First-principles data

gaseous IrMeCl3, name: trichloro(methyl)iridium / ωB97X-D3(BJ) / widest angle at iridium between two Ir–Cl bonds: 149 degrees
gas-phase dissociative ionization e⁻ + Ti(NH2)2(NMe2)2 → Ti(NH2)(NMe2)2⁺ + NH2 + 2 e⁻ / PBE0-D3(BJ)//ωB97X-D3(BJ) (remark: not checked against measurements) / minimum energy thermochemically required for the reaction at 0 K: 9.45 eV
C (space group Fd-3m, No. 227), As(i) center, defect charge +2, spin moment 1 μB, 1×10²⁰ defects per cm³, phonon-electron scattering not included / PBEsol (partly with r²SCAN force constants) + T-matrix and Boltzmann transport (remark: the same calculation in r2SCAN missed its lab check on dopants that give free carriers; leaves out scattering by the defect's spin or reorientation; from a small supercell, whose images affect the defect strongly) / mean inverse phonon lifetime at 4 THz from defect-induced force-constant changes alone: 1.2 ns⁻¹ / mean inverse phonon lifetime at 6 THz from defect-induced force-constant changes alone: 7.9 ns⁻¹ / mean inverse phonon lifetime at 8 THz from defect-induced force-constant changes alone: 43 ns⁻¹ / mean inverse phonon lifetime at 12 THz from defect-induced force-constant changes alone: 240 ns⁻¹ / mean inverse phonon lifetime at 16 THz from defect-induced force-constant changes alone: 190 ns⁻¹ / mean inverse phonon lifetime at 24 THz from defect-induced force-constant changes alone: 140 ns⁻¹
gas-phase reaction MoO(NEt2)4 → MoO(NEt2)3 + NEt2 / a collision-limit estimate on ωB97M(2)//PBE0-D3(BJ) (remark: not checked against measurements) / upper-bound log10 k(p→∞) at 200 °C, with k in s⁻¹: 3.6 / upper-bound log10 k(p→∞) at 300 °C, with k in s⁻¹: 6.8 / upper-bound log10 k(p→∞) at 400 °C, with k in s⁻¹: 9.1
surface reaction Al(CH3)2Cl2(ads) + Rh(CO)2(ads) → Rh(CH3)(CO)2(ads) + Al(CH3)Cl2(ads) on Al/Rh-terminated RhAl(110) / rev-vdW-DF2 (remark: this method puts whole depositions too far uphill) / energy of reaction with all species adsorbed separately: -0.13 eV
cubic (B1) GaN with 2.08% cation-site Be and 2.08% anion-site O substitution, cell and ions relaxed to zero stress, single Ga47BeN47O SQS cell / DFT (LDA) (remark: not checked against measurements) / a-axis length: 4.180 Å
dissociation of adsorbed Mo(CH3)Cl into adsorbed Mo(CH3) and Cl on Mo(321) / harmonic transition-state theory on r²SCAN+rVV10//rev-vdW-DF2 (remark: the same calculation in rev-vdW-DF2 missed its lab check on barriers) / decadic logarithm of the forward rate coefficient in s⁻¹ at 200 °C: 12.2 / decadic logarithm of the forward rate coefficient in s⁻¹ at 300 °C: 12.3 / decadic logarithm of the forward rate coefficient in s⁻¹ at 400 °C: 12.4 / log10 of the site-normalized backward rate constant in s⁻¹ at unit coverages, 300 °C: 8.9
amorphous InGaZnO4 (cooled at 270 K/ps), Ga atom (bonded to 4 O at 1.80 to 1.87 Å), defect-free, quenched sample 4 / LAK on r²SCAN geometries (remark: such values missed their lab check; a learned potential made the glass) / ⁷¹Ga C_Q: -11.6 MHz
gas-phase reaction OCHNCO → NCHO + CO / optB88-vdW//PBE0-D3(BJ) (remark: not checked against measurements) / ΔH_298K of reaction: 382.4 kJ mol⁻¹
gaseous Co(EtCp)H⁻, triplet, anion of: (ethylcyclopentadienyl)hydridocobalt / ωB97X-D3(BJ) / zero-point vibrational energy: 3.894 eV
3C-SiC, N(i) center, at the lowest point of the migration energy curve / DFT-r2SCAN (remark: not checked against measurements) / lowest principal elastic dipole moment at charge +1 and EF = Ev (positive sign: defect expands the lattice): 8.6 eV / intermediate principal value of the elastic dipole tensor (positive = expansive) for charge state +1, Fermi level at the VBM: 12.0 eV / largest eigenvalue of the defect force-dipole tensor at charge +1, with the Fermi level at the valence band edge (positive when the defect expands the lattice): 24.8 eV
monoclinic P21/c HfO2 with 9.38% cation-site Be doping and 4.69% of O sites vacant for charge compensation, cell and ions relaxed to zero stress, single Hf29Be3O61 SQS cell / DFT-PBEsol (remark: not checked against measurements; the polar phase is strongly distorted; a more distorted form of the stress-free polar phase is lower) / ΔE vs. Pca2_1: -66.4 meV per formula unit